Formula  Case  Method  Remark  Result
amorphous In-Zn oxide (In:Zn = 1:1)  Zn atom (bonded to 4 O at 1.92 to 2.03 Å) (the 3rd highest in coupling of 3 such), defect-free, quenched sample 7  r2SCAN  such values missed their lab check; a learned potential made the glass  QCC C_Q for Zn-67 -21.0 MHz; quadrupole asymmetry parameter η 0.71
amorphous gallium zinc oxide with an atomic Ga:Zn ratio of 1:1  Zn atom (bonded to 4 O; 3.48 Å from the defect) at interstitial H (charge -1; as a hydroxyl; nearest metals Ga at 2.5 Å, Zn at 2.6 Å, Zn at 2.8 Å, Zn at 2.8 Å and Ga at 3.1 Å)  HSE06 on r2SCAN geometries  such values missed their lab check; a learned potential made the glass; metals trap two of the electrons; includes a lasting rearrangement of the glass  QCC C_Q for Zn-67 28.5 MHz